DFT results

1. β-Si3N4(0001) bearing 6.0 NH2 groups and 6.0 NH groups per nm², reaction N-H* + GaMe3 → N-GaMe2* + CH4 (first ligand exchange), surface cell area 1.50 nm²: r2SCAN+rVV10 Bader charge of reacting N (TS) -1.73 e, Bader charge of reacting H (TS) 0.37 e, Bader charge of reacting Ga (TS) 1.44 e, Bader charge of reacting C (TS) -0.43 e